{"compound": "BaSrAl4O8", "space_group": "Imm2", "system": "300 K", "method": "r2SCAN", "lattice thermal conductivity within one 100 nm grain (a) [W/(m K)]": 3.0, "lattice thermal conductivity within one 100 nm grain (b) [W/(m K)]": 3.0, "lattice thermal conductivity within one 100 nm grain (c) [W/(m K)]": 2.6}
{"compound": "CsYHgSe3", "space_group": "Cmcm", "system": "300 K", "method": "r2SCAN+rVV10", "lattice thermal conductivity within one 100 nm grain (a) [W/(m K)]": 1.2, "lattice thermal conductivity within one 100 nm grain (b) [W/(m K)]": 0.39, "lattice thermal conductivity within one 100 nm grain (c) [W/(m K)]": 0.95}